Crystal & Space group & System & Theory & Remark & Result \\
\hline
the reaction Ti(CH3CH(CH3)O)4* → Ti(CH3CH(CH3)O)3* + CH3CH(CH3)O* on Si-terminated C54-TiSi2(111) precovered with 7.7 Cl per nm² & - & 1.82 nm² cell & harmonic transition-state theory on RPBE//rev-vdW-DF2 & the surface itself rearranges; an adsorbed state may be short-lived; the layer rearranges into a higher form than its reference, and a lower one may exist; may include a further rebuilding of the surface; may be too fast, as any rise to the separated fragments isn't counted; the reactant is unbound in this method, so this means little & log10 k$_{fwd}$ (s⁻¹) at 200 °C -29.7; log10 k$_{fwd}$ (s⁻¹) at 300 °C -23.3; log10 k$_{fwd}$ (s⁻¹) at 400 °C -18.7 \\
amorphous Ga-Zn oxide (Ga:Zn = 1:1) & - & O atom (bonded to 1 Ga and 2 Zn; 3.56 Å from the defect) at interstitial H (charge +1; as a hydroxyl; nearest metals Zn at 2.4 Å, Zn at 2.5 Å, Zn at 2.5 Å, Ga at 3.0 Å and Zn at 3.0 Å) & r2SCAN meta-GGA & not checked against measurements; a learned potential made the glass; without the cell's charged background, about 0.2 eV higher per unit of positive charge; with the core hole its sign may differ & O 1s binding energy shift without final-state effects, relative to the O average in the defect-free film -0.74 eV; change in the atom's initial-state O 1s binding energy on introducing the defect 0.01 eV \\
amorphous oxide with a metal composition of In:Ga:Zn = 1:4:1 & - & O atom (neighbours Ga at 1.81 Å (which has 4 O), Ga at 1.85 Å (4 O), Zn at 1.99 Å (5 O)), quenched sample no. 1, free of defects, convolved with a 1 eV broadening function, energies calibrated on the observed peak of ZnO & r²SCAN with a full core hole & not checked against measurements; a learned potential made the glass & X-ray absorption cross-section σ at O K-edge peak 1 of 3 1.02 Mb; σ$_{peak}$ (O K-edge, 2nd of 3 peaks) 1.13 Mb; σ$_{abs}$ at the 3rd of 3 O K-edge peaks 0.52 Mb \\
MoO$_{2}$Cl$_{2}$ adsorbed on H-terminated diamond(111) (one H per surface C) & - & associative (non-dissociative) adsorption at 1.14 nm⁻² & HSE06-D3//r²SCAN+rVV10 & not checked against measurements; the gap nearly closes, so it's sensitive to the cell and method & E$_{ads}$ (negative for stable adsorption) -0.46 eV \\
a-InZnO (In:Zn = 2:1) & - & In atom (bonded to 6 O; 3.57 Å from the defect) at interstitial H (charge +1; as a hydroxyl; nearest metals In at 2.6 Å, In at 2.7 Å, In at 2.7 Å, Zn at 2.8 Å and In at 2.9 Å) & r2SCAN meta-GGA & not checked against measurements; a learned potential made the glass; includes a lasting rearrangement of the glass; without the cell's charged background, about 0.2 eV higher per unit of positive charge; with the core hole its sign may differ & In 1s binding energy shift without final-state effects, relative to the In average in the defect-free film -0.50 eV; change in the atom's initial-state In 1s binding energy on introducing the defect -0.10 eV \\
titanium & P6$_{3}$/mmc, no. 194 & He$_{\mathrm{i}}$ defect, He at its preferred site, with 3 Ti in its coordination shell & r2SCAN meta-GGA & - & minimum He-Ti distance 1.85 angstrom; distance from He to the nearest ideal Ti lattice site 1.69 angstrom \\
aqueous [Pb(C2H3O2)(OH)(H2O)] & - & roughly seesaw, singlet, ligand bound by 2 carboxyl O; ligand, in any protonation state: acetate & ωB97M-V/SMD//B3LYP-D4 with no outer waters & - & highest occupied molecular orbital (HOMO) energy -9.700 eV; LUMO energy level (E$_{LUMO}$, potentially a diffuse state) 0.766 eV; solvation energy ΔE$_{solv}$ in implicit solvent -122.8 kJ/mol; dipole magnitude 6.19 D \\
dissociation of adsorbed H$_{2}$O into adsorbed OH and H on PF$_{3}$-precovered Mo(110) (3.6 PF$_{3}$ per nm²) & - & simulation cell of 1.12 nm² in the surface plane & rev-vdW-DF2 & this method missed its lab check on clean surfaces' barriers & forward barrier E$_{a}$,fwd, referenced to the adsorbed reactant 0.49 eV; activation barrier for the back reaction starting from separately adsorbed products 1.72 eV; transition-state energy relative to that on the clean surface, both referenced to the gas phase -0.24 eV \\
layered hexagonal Al$_{0.75}$Sc$_{0.25}$N (layers constrained to be planar) co-doped with 2.08% Ca on the cation sublattice and 2.08% O on the anion sublattice & - & σ = 0, single SQS configuration, Al$_{35}$Sc$_{12}$CaN$_{47}$O & r2SCAN meta-GGA & not checked against measurements & energy relative to the wurtzite phase 131.3 meV per formula unit \\
Ni(CO)$_{4}$_ad on the NiAl(110) facet terminated by both Al and Ni and already bearing H adatoms at an areal density of 10.7 nm⁻² & - & simulation cell of 0.94 nm² in the surface plane & optB88-vdW//rev-vdW-DF2 & the same calculation in rev-vdW-DF2 missed its lab check on clean surfaces; the layer rearranges into a higher form than its reference, and a lower one may exist & adsorption energy (negative values indicate binding) -0.95 eV; ΔΔE_ads vs. clean surface (positive = weaker binding) 0.71 eV \\
β-Si$_{3}$N$_{4}$(0001) surface with 6.0 NH$_{2}$/nm² and 6.0 NH/nm² & - & reaction N-H* + Sn(tBu)(NMe2)3 → N-Sn(tBu)(NMe2)2* + HNMe2 (first ligand exchange), periodic cell with a 1.50 nm² cross section & rev-vdW-DF2//r²SCAN+rVV10 & r2SCAN+rVV10 missed its lab check on barriers & transition-state energy above the adsorbed reactants 1.26 eV; ΔE$_{TS}$ (vs. separated reactants) 0.34 eV; ΔE‡_rev (adsorbed products → TS) 0.20 eV \\
amorphous Ga-Zn oxide (Ga:Zn = 5:1) & - & Ga atom (neighbours O at 1.87, 1.89 and 1.94 Å; H at 1.54 Å; nearest metal Ga at 3.04 Å; 1.54 Å from the defect) at an O vacancy with one H 2.0 Å away (charge -1; as H on metal; the missing O was bonded to 3 Ga; the metals nearest to the vacant site are Ga at 1.2 Å, Ga at 1.5 Å, Ga at 2.9 Å, Ga at 3.3 Å and Ga at 3.5 Å) & HSE06 on r²SCAN geometries & such values missed their lab check; a learned potential made the glass; metals trap two of the electrons; includes a lasting rearrangement of the glass & ⁷¹Ga quadrupolar coupling constant C_Q -32.3 MHz; electric field gradient asymmetry parameter 0.29 \\